Computed values

Nb2Te9 (P-1, No. 2) was studied in r2SCAN+rVV10, where its ρ equals 6.13 g/cm3, its energy relative to the most stable decomposition products equals 19 meV/atom and its cohesive energy equals 3.61 eV atom⁻¹.
Within r2SCAN+U, with independent particles, Sr3FeWO7 (I4mm, No. 107) (gap: own, wavelength: 264, period: 106, width: 32, height: 160) is found to have a n_film(264 nm) of 2.43 and an extinction coefficient κ of the film at a wavelength of 264 nm of 0.72.
Within r²SCAN, the (101) surface of NaYSiO4 (Pnma) is found to have a surface formation energy of 1.14 J/m².
Within r²SCAN, the (100) surface of In3Si23 (Pm-3n) (remark: perhaps lowered by a distortion) is found to have a surface formation energy of 0.95 J/m².
The (01-15) surface of ScMg3Rh4 (R-3m, No. 166) was studied in r²SCAN, where its surface formation energy equals 1.91 J/m².
Within r2SCAN with the gap of HSE06, with independent particles, Sr2RuTaO6 (P21/c, No. 14) is found to have an extinction coefficient κ of the film at a wavelength of 365 nm of 0.01 and a n_film(365 nm) of 2.10.
CdGaPS (Pca21) was studied in r2SCAN, from the elastic constants, where its longitudinal elastic wave velocity of the polycrystalline aggregate equals 5.05 km/s, its polycrystalline transverse sound velocity equals 2.68 km/s and its ΘD (elastic) equals 314 K.
Within r²SCAN, Sc3SnB (Pm-3m, No. 221) is found to have a ρ of 4.37 g/cm3, an energy relative to the most stable decomposition products of -11 meV/atom, a cohesive energy of 4.99 eV atom⁻¹ and a N(EF) of 0.24 per eV per atom.
Lu5Si3 (P63/mcm, No. 193) was studied in r²SCAN, where its ρ equals 8.95 g/cm3, its energy relative to the most stable decomposition products equals -70 meV/atom, its cohesive energy equals 5.22 eV atom⁻¹ and its N(EF) equals 0.46 per eV per atom. Experiment gives it a density of 8.884 g/cm³ (X-ray).
Within r²SCAN, Mg2Pt4Al3 (Cmce) (no spin) is found to have an average volume per atom of 16.3 A^3/atom.
Within GGA-PBEsol, antiperovskite Er3TlC (Pm-3m, No. 221) is found to have an average volume per atom of 22.0 A^3/atom.
Within Boltzmann equation in r2SCAN+U, maricite-type AgMnVO4 is found to have a mean phonon Γ/ω (r2SCAN+U, 300 K) of 12.8 %.